Simulation summary

r2SCAN run on Li3SrOsN3 (R-3) finished: V_zz(Li) = -0.10 ×10²¹ V/m², electric field gradient asymmetry η at the lithium nucleus = 0.93, Li quadrupolar coupling magnitude = 0.097 MHz, max. NQR freq. (Li) = 0.055 MHz, V_zz(Sr) = -6.96 ×10²¹ V/m², electric field gradient asymmetry η at the strontium nucleus = 0.04
r²SCAN+rVV10 run on Cs3Rb3Te2Se4 (P-62m) finished: V_zz(Cs) = 2.12 ×10²¹ V/m², electric field gradient asymmetry η at the cesium nucleus = 0.37, Cs quadrupolar coupling magnitude = 0.176 MHz, max. NQR freq. (Cs) = 0.037 MHz, V_zz(Rb) = -1.72 ×10²¹ V/m², electric field gradient asymmetry η at the rubidium nucleus = 0.77